Simulation summary

| formula | symmetry | theory | G-modulus [GPa] | modulus of elasticity [GPa] |
|---|---|---|---|---|
| rhombohedral Sc3HfC2 | No. 166 | DFT-r2SCAN | 64 | 159 |
| orthorhombic CdZnSiO4 | No. 62 | DFT-r2SCAN | 46 | 123 |
| orthorhombic Li2Y2Ge3 | No. 63 | DFT-r2SCAN | 53 | 128 |
| Sr4Th3Sn2As8 | R-3m | r2SCAN+rVV10 | 40 | 97 |
| monoclinic Ca8Y2Ni16GeSi3 | No. 14 | DFT-r2SCAN | 47 | 123 |
| Mg7Zn10As2Te14 | Fmm2 | DFT-r2SCAN | 20 | 52 |
| orthorhombic ThUPt2 | No. 59 | DFT-r2SCAN | 28 | 77 |
| trigonal Zr4Pb3C2 | No. 156 | DFT-r2SCAN | 61 | 153 |
| tetragonal ScCoC | No. 131 | DFT-r2SCAN | 74 | 191 |
| cubic V3Ru8Al3Sn2 | No. 221 | r2SCAN+rVV10 | 134 | 341 |
| ZnHf6N3 | P21/m | DFT-r2SCAN | 94 | 237 |
| hexagonal Sc3Ti2Si3 | No. 193 | DFT-r2SCAN | 85 | 199 |